{"formula": "*SiSiSi → *Si2 + *Si over Rh(111)", "xc": "r2SCAN+rVV10//rev-vdW-DF2", "remark": "not checked against measurements; an adsorbate's atoms are at most weakly bonded to each other; the slab's lower magnetic state isn't used", "energy change of the surface reaction, each species adsorbed on its own [eV]": -0.15}
{"formula": "bare Cu(111)", "case": "reaction toluidine → C7H8N* + H* (by N-H scission; toluidine = p-toluidine), 0.88 nm² cell", "xc": "optB88-vdW//r2SCAN+rVV10", "remark": "not checked against measurements", "adsorbed-product state energy with respect to the isolated reactants (with annealing of the surface) [eV]": -0.42}
{"formula": "CH2NH2(a) → CHNH2(a) + H(a) on NiSi(111)-Ni/Si", "xc": "r2SCAN+rVV10//rev-vdW-DF2", "remark": "not checked against measurements", "energy change of the surface reaction, each species adsorbed on its own [eV]": -0.30}
{"formula": "CH3CH2CH(ads) → CH3CH2C(ads) + H(ads) on C54-TiSi2(131) (Si/Ti termination, a < b < c)", "xc": "RPBE//rev-vdW-DF2", "remark": "not checked against measurements", "energy change of the surface reaction, each species adsorbed on its own [eV]": 0.41}
{"formula": "bare Co(0001) surface", "case": "reaction MoO2Cl2 → MoO2Cl* + Cl*, surface cell area 0.84 nm²", "xc": "r2SCAN+rVV10", "remark": "not checked against measurements", "adsorbed-product state energy with respect to the isolated reactants (with annealing of the surface) [eV]": -3.24}
{"formula": "the reaction CF2O* → CFO* + F* on Ir(211)", "xc": "rev-vdW-DF2", "remark": "not checked against measurements", "energy change of the surface reaction, each species adsorbed on its own [eV]": -1.09}
{"formula": "the reaction CHC(C)O* → CC(C)O* + H* on Mo(321)", "xc": "optB88-vdW//rev-vdW-DF2", "remark": "not checked against measurements", "energy change of the surface reaction, each species adsorbed on its own [eV]": 0.04}
{"formula": "clean Si(001)-2×1", "case": "reaction Si2H6(g) → Si2H5* + H* (dissociative adsorption; Si2H5 goes to the Ga atom and H to the Si atom) at the two atoms of one dimer (bare Si and bare Ga), 2.36 nm² cell", "xc": "HSE06-D3(BJ)//r2SCAN+rVV10", "remark": "not checked against measurements; its electronic state is in doubt; one fragment hasn't reached its own site; other bonds change too", "energy change on going from the separated reactants to the product [eV]": -0.86}
{"formula": "Langmuir–Hinshelwood reaction PtCl2(CO)2* + SiH3* → PtCl(CO)2* + SiH3Cl* on the Si termination of PtSi(011) (axis convention b < a < c)", "xc": "r2SCAN+rVV10//rev-vdW-DF2", "remark": "this method puts whole depositions too far uphill; a pose with a barely broken bond is lower; a bond is so stretched that an adsorbate may be little more than its pieces", "energy change of the surface reaction, each species adsorbed on its own [eV]": 0.16}
{"formula": "reaction Ti(N(CH3)2)2(NH)* → Ti(N(CH3)2)(NH)* + N(CH3)2* on N/Ti-terminated TiN(100)", "xc": "optB88-vdW//rev-vdW-DF2", "remark": "this method puts whole depositions too far uphill", "energy change of the surface reaction, each species adsorbed on its own [eV]": 1.25}
{"formula": "Si(100)-(2×1), with one F on each dimer atom", "case": "etch step (*Si)SiF3 + F2(g) → *SiF + SiF4(g) (F2 breaking the last Si-Si back bond; once the site has reacted with 2 F2), 1.18 nm² cell", "xc": "rev-vdW-DF2//r2SCAN+rVV10", "remark": "not checked against measurements", "energy change of reaction, separated reactants to products after desorption [eV]": -7.49}
{"formula": "Al(CH3)2Cl + RhF6 → Al(CH3)2ClF + RhF5 reaction with all species adsorbed on Al/Rh-terminated RhAl(110)", "xc": "rev-vdW-DF2", "remark": "this method puts whole depositions too far uphill", "energy change of the surface reaction, each species adsorbed on its own [eV]": -3.69}